According to r2SCAN+rVV10, AlVO3 (space group R-3) has a calculated band gap of 0.33 eV.
According to r2SCAN meta-GGA, Bi5TiNbWO15 (space group No. 9) has a density of 8.56 g/cm³, an energy above competing phases of -2 meV/atom and a cohesive energy of 5.23 eV/atom.
At the r2SCANh level, MgZn7In8Al8O32 (space group No. 42) shows a net moment of 0.00 μB/atom.
At the HSE06 with spin-orbit coupling where it matters, at 300 K level, wurtzite-stannite Cu2CdGeS4 shows a density-of-states mass of the holes in HSE06 of 1.07 mₑ.